According to RPBE//r²SCAN+rVV10, the removal of one surface atom as SiI2(g) on silicon (111), monolayer hydrogen-terminated (one H per top Si atom), after 7.8 H per nm² are replaced by iodine (1.15 nm² cell) (remark: not checked against measurements; an upper bound) has an energy of removal at the most favourable site found, using surface ligands where any are needed of 2.51 eV.